## BaMnCO3F2 (space group P63/m), spins ferromagnetic
r²SCAN results
maximum atom-resolved spin moment: 4.310 μB

## InPS$_{2}$Se$_{2}$ (space group P1)
GW (G0W0@r²SCAN) results
calculated E$_{g}$ (direct): 3.217 eV